Computed values

Formula, Symmetry, Theory, Remark, Highest phonon wavenumber at q = 0 (without LO–TO splitting) [cm⁻¹]
AuEuMg2, Cmcm, DFT (r2SCAN), without LO-TO splitting, 240